Formula & Case & Functional & Remark & Result \\
\hline
adsorbed indium cluster of 3 atoms on the clean Ti-terminated TiN(111) surface & best structure from the search, no reaction with the substrate & r2SCAN+rVV10 & this method missed its lab check; the program warned about an electronic state; the slab's magnetism may be an artefact & single-atom removal energy, referenced to an isolated adatom on the surface 0.41 eV \\
loss of one H atom from adsorbed HCOOH to the Mo(110) surface, leaving HCOO* and H*, at an oxygen precoverage of 6.2 atoms per nm² & slab cell with a surface area of 1.12 nm² & harmonic transition-state theory on rev-vdW-DF2 & this method missed its lab check on clean surfaces' barriers; the barrier may be too high, as the path starts above the reactants' lowest state & base-10 logarithm of the per-site reverse rate constant in s⁻¹ at 300 °C and unit coverages 0.1 \\